First-principles data

1. non-crystalline SiO2 carrying 4.1 OH per nm² of surface, O atom (in C4H8O; bonded to C, and to Si of the surface; accepting an H bond from O) of reacted butanal (inserted into a surface Si-O bond), coverage 0.69 per nm²: HSE06 ΔSCF on r²SCAN+rVV10 geometries (remark: its lab check passed, but had no case like this; one small patch, and a learned potential made the glass; the surface is metastable, as it has a lower form; other products may be lower) EB(O 1s) (adsorbate-free surface E_vac = 0, calibrated to one experimental line) 538.45 eV, O 1s chemical shift referenced to the substrate's own O 1s line 0.28 eV
2. amorphous Al2O3 with 7.2 OH per nm², N atom (in C10H31N5Ta; bonded to 2 C and Ta; one of 4 alike) of reacted Ta(NMe2)5 (turned into C10H31N5Ta (with H from the slab, on O)), coverage 0.45 per nm²: HSE06 ΔSCF on r²SCAN+rVV10 geometries (remark: not checked against measurements; one small patch, and a learned potential made the glass; the surface is metastable, as it has a lower form; other products may be lower) core-level N 1s binding-energy shift (relative to N bonded to 2 C and Ta in gaseous Ta(NMe2)5, the mean over its unlike such atoms) 0.04 eV
3. bare TiO2 anatase (101) surface, surface O atom (bonded to O and 3 Ti; 0.5 Å below the adsorbate-free surface's top heavy atom; one of 2 alike) beside reacted F2 (split into 2 × F (on Ti)), coverage 0.86 per nm²: HSE06 ΔSCF on r²SCAN+rVV10 geometries (remark: its lab check passed, but had no case like this; other products may be lower; less sure, as electrons probably drifted into a level that the hole pulls down) EB(O 1s) (adsorbate-free surface E_vac = 0, calibrated to one experimental line) 538.15 eV, O 1s chemical shift referenced to the substrate's own O 1s line 2.51 eV
4. a-InZnO (In:Zn = 1:2), Zn atom (bonded to 4 O; 3.13 Å from the defect) at interstitial H (charge -1; as H on metal; nearest metals Zn at 1.7 Å, Zn at 1.8 Å, In at 2.1 Å, Zn at 3.1 Å and Zn at 3.7 Å): DFT-r2SCAN (remark: not checked against measurements; a learned potential made the glass; usually not the lowest form at this charge; without the cell's charged background, about 0.2 eV higher per unit of positive charge; with the core hole its sign may differ) initial-state contribution to the Zn 1s binding energy shift from the average over Zn atoms in the defect-free film 0.24 eV, initial-state contribution to the Zn 1s binding energy shift, referenced to the same atom with no defect present -0.22 eV
5. amorphous In2O3, O atom (bonded to 4 In; 2.69 Å from the defect) at an O vacancy holding two H (charge 0; as two H on metals; the missing O was bonded to 4 In; nearest metals In at 1.8 Å, In at 2.4 Å, In at 2.5 Å, In at 3.1 Å and In at 3.7 Å): DFT-r2SCAN (remark: not checked against measurements; a learned potential made the glass; with the core hole its sign may differ) initial-state contribution to the O 1s binding energy shift from the average over O atoms in the defect-free film -0.15 eV, initial-state contribution to the O 1s binding energy shift, referenced to the same atom with no defect present -0.01 eV
6. dissociation step OH(a) → H(a) + O(a) on the C49-TiSi2(021) slab terminated by Si (bulk cell a < c < b): rev-vdW-DF2 r(O···H) of the scissile bond in the transition structure 1.27 Å, abs(ν_imag) at the TS, rigid slab 1365 1/cm, net Bader charge on the adsorbate in the activated complex -1.15 e, zero-point vibrational energy correction to the forward reaction barrier -0.17 eV
7. decomposition of adsorbed TaI5 to adsorbed TaI4 and adsorbed I on the nitrogen-terminated (10-11) face of ε-TaN: harmonic transition-state theory on rev-vdW-DF2 (remark: this method missed its lab check on barriers; it probably has a faster way to split; no saddle, as the path falls straight to the products; a reactant or product has no intact minimum; further bonds break past the saddle) 300 °C reverse rate constant per site at unit coverages, log10(k/s⁻¹) -3.2
8. substrate-free 1L 2H-WSe2 with one Pd adatom: DFT-HSE06 (remark: not checked against measurements) binding energy of the free neutral atom to the sheet (positive if bound) 1.35 eV
9. a-InGaO (In:Ga = 1:1), Ga atom (neighbours O at 1.81, 1.84 and 1.92 Å; H at 1.60 Å; nearest metal Ga at 2.93 Å; 1.6 Å from the defect) at an O vacancy holding two H (charge 0; as two H on metals; the missing O was bonded to 1 In and 2 Ga; nearest metals Ga at 1.8 Å, In at 2.1 Å, Ga at 2.9 Å, Ga at 3.0 Å and Ga at 3.3 Å): DFT-r2SCAN (remark: such values missed their lab check; a learned potential made the glass; includes a lasting rearrangement of the glass) ⁷¹Ga quadrupolar coupling constant C_Q -17.9 MHz, quadrupolar asymmetry 0.71
10. the reaction Ir(CH2CHCH2)3* → Ir(CH2CHCH2)2(CH2CHCH)* + H* on Ir(111): optB88-vdW//rev-vdW-DF2 (remark: this method puts whole depositions too far uphill) reaction energy E_rxn, non-interacting separate adsorbates -2.57 eV
11. vacuum-separated Hf0.5Zr0.5O2 (001) slab containing 4 cation planes and constructed from the non-centrosymmetric orthorhombic structure (space group Pca2_1), polar axis c, Hf and Zr in alternate planes, bare, faces named by its polarization as cut: r²SCAN+rVV10 (remark: this method missed its lab check; the film left that phase as it relaxed, and what it became depends on the search) cation interlayer relaxation Δd_1,2 vs. bulk (counted from the P+ surface) 4.6 %, cation interlayer relaxation Δd_2,3 vs. bulk (counted from the P+ surface) 5.2 %, cation interlayer relaxation Δd_3,4 vs. bulk (counted from the P+ surface) 4.6 %
12. cubic TiN (space group Fm-3m, #225), Li impurity, rich limits set by the pure elements or spontaneous vacancies, ignoring other compounds: optB86b-vdW on r²SCAN geometries (remark: the same calculation in r2SCAN missed its lab check) equilibrium activation energy Q for diffusion via Ti vacancies in the Ti-rich limit, measured from its lowest-energy site 5.91 eV, activation energy for Ti-vacancy-mediated diffusion at equilibrium under N-rich conditions, referenced to the most stable site 3.40 eV